First-principles data

Formula; Symmetry; System; Functional; Remark; Result
α-Al2O3; R-3c; interstitial H next to interstitial H, charge +2, C1 symmetry; PBEsol at r²SCAN's lattice; -; "shortest H–O bond length at the defect 1.012 angstrom; H···O separation between the other hydrogen of the defect's pair and the closest acceptor it faces 1.637 angstrom; 2nd shortest H–O bond length at the defect 1.015 angstrom; d(H···O) to the closest acceptor faced by one of the two H atoms in the defect 1.64 angstrom"
HfSiO4 (hafnium(IV) silicate); I41/amd, No. 141; C interstitial migration, path: the lowest for long-range travel along one line, charge -2; r2SCAN meta-GGA; "a rival form or path lies close; not checked against measurements"; "Em(ΔV/V0 = -1.5%, hydrostatic strain) 1.103 eV; Em(ΔV/V0 = +1.5%, hydrostatic strain) 1.449 eV; migration energy at -2% biaxial strain in the (001) plane 0.716 eV; migration energy at +2% biaxial strain in the (001) plane 1.794 eV; migration energy at -1% strain under uniaxial stress along [100], most favorable orientation 1.087 eV; migration energy at +1% strain under uniaxial stress along [100], most favorable orientation 1.346 eV"
Cl2 + Si(OH)(SiH3)3 reaction yielding SiCl(OH)(SiH3)2 + SiH3Cl in water; -; 1 M undissociated species in pure water, implicit solvent only; r²SCAN-D4/SMD//B3LYP-D4; checked against only a few measurements; free energy of reaction ΔGr (T = 25 °C) -370.9 kJ/mol
an isolated pair of neutral Cl and Cu atoms; -; lowest electronic state found, head-on collision, by centre-of-mass energy; scalar-relativistic MP2; not checked against measurements; "distance of closest approach at 1000 eV 0.4912 angstrom; distance of closest approach at 3000 eV 0.3276 angstrom"